First-principles data

1. α-cristobalite SiO₂(101) surface with 4.9 single silanol groups per nm², band of the antisymmetric deformation of CH3 bonded to N (mixed with the antisymmetric deformation of CH3 bonded to C; scissor of CH2 bonded to C and N; 7 modes per cell) at the reacting site after the step O-H* + Hf(NEtMe)4 → O-Hf(NEtMe)3* + HNEtMe, cell area 1.6 nm²: r²SCAN+rVV10 (remark: not checked against measurements; the product may have lower forms) IR intensity per cell with the field normal to the surface 9.9 km/mol
2. otherwise H-terminated Si(110), band of the Si-H stretch of SiH bonded to Ge and two Si (one mode per cell) at the reacting site after the step SiH2Cl2(g) → SiH2Cl* + Cl* (at two bonded surface atoms (bare Ge and bare Ge)), cell area 1.3 nm²: rev-vdW-DF2 (remark: not checked against measurements; the product may have lower forms) IR intensity per cell with the field normal to the surface 2.5 km/mol